Calculated properties

1. a-Ga-Zn-O (cation ratio Ga:Zn = 1:5), Zn atom (with a share of the trapped electrons; neighbours O at 1.96 and 2.00 Å; H at 2.09 Å; nearest metal Zn at 2.46 Å; 1.55 Å from the defect) at an O vacancy holding one H (charge -1; as H on metal; the missing O was bonded to 4 Zn; nearest metals Zn at 1.6 Å, Zn at 1.8 Å, Zn at 2.1 Å, Zn at 2.3 Å and Zn at 3.1 Å): HSE06 ΔSCF on r2SCAN geometries (remark: not checked against measurements; a learned potential made the glass; it may ionize in a larger cell; metals trap two of the electrons, and in HSE06 such forms are almost never as stable as charge +1; without the cell's charged background, about 0.2 eV higher per unit of positive charge) Zn 2p binding energy relative to the average for zinc in the defect-free film 0.00 eV